Computed values

[PBE+D3(BJ)] TlGaSeTe (P-6m2, hexagonal), +1.5% biaxial strain in the (0001) plane: mean atomic volume = 30.7 Å³/atom
[PBE] HgZnTe₂ (P-4m2, tetragonal): mean atomic volume = 33.0 Å³/atom
[LDA] CdZnSSe (Amm2, orthorhombic): mean atomic volume = 19.7 Å³/atom
[PET-MAD-S 1.6 (machine-learned potential)] ScInGa₂O₆ (R3, rhombohedral): mean atomic volume = 10.8 Å³/atom